compound & symmetry & case & functional & remark & theoretical bandgap [eV] & expt. \\
\hline
orthorhombic Cr$_{2}$OSBr$_{2}$ & No. 59 & - & LDA & doubtful: the gap is so narrow that the bands may be crossed or inverted & 0.0 & - \\
LuAgSe2 & P-421m & - & r2SCAN & - & 1.4 & - \\
trigonal MgGa$_{2}$SnO$_{6}$ & No. 164 & - & evGW0@r2SCAN & - & 3.1 & - \\
Ti3V3MoCo & Fmm2 & - & r2SCAN & - & 0.0 & - \\
tetragonal Pd$_{6}$NiBi & No. 123 & +2% uniaxial deformation along [001] & PBEsol+SOC & - & 0.0 & - \\
hexagonal IrCu$_{11}$ & No. 189 & (11$\bar{2}$0) biaxial strain, ε = +1.5% & LDA & - & 0.0 & - \\
monoclinic Pb$_{3}$ZnSSe$_{3}$ & No. 8 & - & HISS & - & 1.8 & - \\
tetragonal TiMo$_{5}$Al$_{2}$ & No. 115 & - & HSE06 & - & 0.0 & - \\
copper zinc germanium sulfide & Fmm2 & - & r2SCAN & - & 0.8 & Cu2ZnGeS4 (phase not stated): band gap = 2.04 eV \\
tetragonal TiRh$_{4}$Zn$_{2}$Ge & No. 123 & (001) biaxial strain, ε = +2% & AM05 & - & 0.0 & - \\
trigonal PbMn$_{2}$F$_{6}$ & No. 162 & antiferromagnetic order between adjacent (0001) planes & HSE06 & - & 4.6 & - \\
CS2 & P42/mnm & at 1 GPa & HSE06 & - & 3.4 & - \\